{"compound": "GaCrGeS₅", "space_group": "P1̄", "method": "r2SCAN+rVV10", "ΔH_f [eV/atom]": -0.70}
{"compound": "Ag₂₃Cd₁₅Zn₆S₉", "space_group": "P4̄m2", "method": "r2SCAN+rVV10", "ΔH_f [eV/atom]": -0.31}
{"compound": "Ca₃Sb", "space_group": "P4₂/n", "method": "r2SCAN meta-GGA", "ΔH_f [eV/atom]": -0.75}
{"compound": "B₂O₂S", "space_group": "P6₃/m", "method": "r2SCAN+rVV10", "ΔH_f [eV/atom]": -1.83}
{"compound": "SnS3", "space_group": "P-1", "method": "r2SCAN+rVV10", "ΔH_f [eV/atom]": -0.38}
{"compound": "ScInSe₃", "space_group": "Cmc2₁", "method": "r2SCAN+rVV10", "ΔH_f [eV/atom]": -1.30}
{"compound": "Fe2AgGe", "space_group": "P-3", "method": "r2SCAN meta-GGA", "ΔH_f [eV/atom]": -0.01}
{"compound": "Y₂GeTe₄", "space_group": "P2/c", "method": "r2SCAN+rVV10", "ΔH_f [eV/atom]": -1.15}
{"compound": "cadmium selenide", "space_group": "P4₂/mnm", "experimental value": "CdSe (P63mc): formation enthalpy -32.6 kcal/mol (300 K)", "method": "r2SCAN+rVV10", "ΔH_f [eV/atom]": -0.68}
{"compound": "Y₂ZrS₅", "space_group": "Pmc2₁", "system": "without spin polarization", "method": "r2SCAN+rVV10", "ΔH_f [eV/atom]": -2.17}
{"compound": "Dy₂PdGeO₆", "space_group": "Imma", "method": "r2SCAN meta-GGA", "ΔH_f [eV/atom]": -2.59}
{"compound": "InGe2As", "space_group": "I-42d", "method": "r2SCAN meta-GGA", "ΔH_f [eV/atom]": 0.03}